Calculated properties

When rhombohedral SrNi2Zn in R3m is calculated with r2SCAN, the permittivity at 633 nm (ε1) is -0.19 and the permittivity at 633 nm (ε2) is 14. We ran r2SCAN on monoclinic Sr2Pd2Al in C2/c and found that its permittivity at 633 nm (ε1) is -8.6 and its permittivity at 633 nm (ε2) is 12. When orthorhombic HoRuB4 in Pbam is calculated with r2SCAN, the permittivity at 633 nm (ε1) is 10 and the permittivity at 633 nm (ε2) is 15. When La2MgRh4Sb3 in P-4m2 is calculated with r2SCAN, the permittivity at 633 nm (ε1) is 4.3 and the permittivity at 633 nm (ε2) is 15. We ran r2SCAN on Ru2RhPt in P4mm and found that its permittivity at 633 nm (ε1) is -33 and its permittivity at 633 nm (ε2) is 38. We ran r2SCAN+rVV10 on monoclinic Ba2In3Bi2 in C2/m and found that its permittivity at 633 nm (ε1) is 3.2 and its permittivity at 633 nm (ε2) is 16. When tetragonal Mg4PdIn3 in P4/mmm is calculated with r2SCAN, the permittivity at 633 nm (ε1) is -24 and the permittivity at 633 nm (ε2) is 16. We ran r2SCAN on Nb2Pd3 in I4/mmm and found that its permittivity at 633 nm (ε1) is -14 and its permittivity at 633 nm (ε2) is 22.